DFT results

We ran DFT-PBEsol on P substituting for B (site 1 of 2) in ScTaB4 (Pmmm) (6.25% P) and found that its N(E) within ~0.4 eV of EF is 0.196 states/eV per atom.
When As substituting for S (next to 3 Nb) in TaNbS2Se2 (P3m1) (25% As) is calculated with DFT (LDA), the N(E) within ~0.4 eV of EF is 0.744 states/eV per atom.
When Cu on the Co site (next to 4 Co, 4 Fe and 4 Ni) in Co3 Fe1 Ni3 Pt1 (P4mm, No. 99) (under -1.5% of biaxial strain in the (001) plane, 16.7% Cu) is calculated with DFT-r2SCAN, the N(E) within ~0.4 eV of EF is 0.793 states/eV per atom, the spin polarization around the Fermi energy is -60.10 %, the net spin magnetic moment per cell is 19.76 μB and the largest atomic spin magnetic moment is 3.008 μB.
We ran DFT-r2SCAN on Cr2 Hf1 (P6_3/mmc, No. 194) and found that its N(E) within ~0.4 eV of EF is 0.747 states/eV per atom.